DFT results

amorphous SiO2 surface bearing 4.1 OH groups per nm², MoO2Cl2 adsorbed on a full inhibitor layer of phenol (bound by phenol + OH* → C6H5O* + H2O; 4.1 per nm²), supercell area of 1.45 nm²
functional: r²SCAN+rVV10
remark: one patch of a glass that a learned potential made; the slab has a lower form
shortest distance from the molecule's Mo to an inhibitor's H: 3.19 Å
height of the precursor's Mo above the undisturbed layer's top heavy atom: -0.5 Å
net Bader charge of the adsorbed molecule: -0.02 e